1. cubic strontium hafnate in No. 221: PBE CBM effective mass 0.49 m_0
2. TaSnSe4 in No. 10, fixed TaPtSe4 cell: PBE density of states within about 0.2 eV of the Fermi energy 0.392 states/eV per atom
3. NbSiC2 in P3m1, P3m1 order with 38% unlike pairs: SCAN calculated energy gap 0.00 eV
4. Ge2ScGaS5 in No. 156, under an applied pressure of 2 GPa: rev-vdW-DF2 relative volume change -3.617 %